* amorphous InGaZnO₄ quenched at 3 K/ps, Zn atom (bonded to 4 O; 3.65 Å from the defect) at an O vacancy holding one H (charge +1; as H on metal; the missing O was bonded to 2 Ga and 1 Zn; nearest metals Ga at 1.7 Å, Zn at 1.8 Å, Ga at 2.1 Å, Zn at 3.6 Å and In at 3.6 Å): LAK on r²SCAN geometries (remark: such values missed their lab check; a learned potential made the glass; includes a lasting rearrangement of the glass) nuclear quadrupole coupling constant C_Q of ⁶⁷Zn 28.2 MHz